Q: What does a mean-field microkinetic model on r²SCAN+rVV10//rev-vdW-DF2 (worse than guessing on published processes) give for the CoSi2 film grown by thermal ALD from successive CoCl2, Si2Cl6 and H2 exposures, in that order, on Si-terminated CoSi2(111) (doses: 10 Pa for 2 s then 100 Pa for 10 s then 100 Pa for 10 s, with 5 s purges) (remark: this model missed its lab check; growth from the precursor alone may be false; some by-products' volatility is assumed; saturation is unsure, as dense layers rebuild the surface; no growth of CoSi2, with solid CoCl2 favoured; that may be false, as this functional puts deposition too far uphill; not yet steady)?
A: The net growth per cycle (GPC) of Co at 100 °C is 0.013 atoms/nm² and the net growth per cycle (GPC) of Si at 100 °C is 0.00 atoms/nm².